Computed values

Cs3LaPu2Te6 (C2/m) was studied in r2SCAN+rVV10, where its electron effective mass along the a axis equals 16 m_e and its effective mass of electrons along the crystallographic b axis equals 24 m_e.
Within r2SCAN+rVV10, trigonal Ce2NiSiI2 (P3m1) is found to have a conduction-band effective mass parallel to the ab plane of 4.0 m_e and an electron m* (∥ c) of 47 m_e.
Within r2SCAN+rVV10, C10H5FN2 (P-1) is found to have an electron mass 12° off the c-axis of 1.8 m_e, an electron effective mass at 15° from the b axis of 3.3 m_e and a conduction-band effective mass 13° off the bc-plane normal of 5.5 m_e.
baghdadite (Ca3ZrSi2O9) was studied in DFT (r2SCAN), where its m_e* (11° from [101]) equals 11 m_e, its effective mass of electrons along the crystallographic b axis equals 21 m_e and its m_e* at 24° from a equals 29 m_e.
triclinic Ba4Pb2Zn4B14O31 (P1) was studied in DFT (r2SCAN), where its effective mass of electrons (10° from the normal to the a–c plane) equals 0.63 m_e and its m_e* at 5° from a equals 1.2 m_e.
Within DFT (r2SCAN), trigonal LiCaPO4 (lithium calcium phosphate) (P31c) is found to have a conduction-band effective mass parallel to the ab plane of 0.63 m_e and an electron m* (∥ c) of 0.58 m_e.
monoclinic SrHAsO4 (P2/c) was studied in DFT (r2SCAN), where its m_e* (15° from [101]) equals 0.43 m_e, its effective mass of electrons along the crystallographic b axis equals 0.48 m_e and its m_e* (3° from [10−1]) equals 0.51 m_e.
Within DFT (r2SCAN), AgF (P63/mmc) is found to have a conduction-band effective mass parallel to the ab plane of 0.42 m_e and an electron m* (∥ c) of 0.43 m_e.